First-principles data

- melt-quenched amorphous Al–Ti–O (27.7 at.% Al, 10.2 at.% Ti and 62 at.% O): r²SCAN+rVV10 (remark: a learned potential made the glass) ρ 3.386 g/cm^3, Young's modulus 148.468 GPa, average cation coordination 4.878, average bond length 1.853 angstrom, formation energy per atom -3.232 eV/atom
- melt-quenched amorphous InGePSe (atomic ratio In:Ge:P:Se = 20:21:12:47): r²SCAN+rVV10 (remark: a learned potential made the glass) ρ 4.974 g/cm^3, Young's modulus 34.314 GPa, mean coordination 3.323, average bond length 2.564 angstrom, formation energy per atom -0.300 eV/atom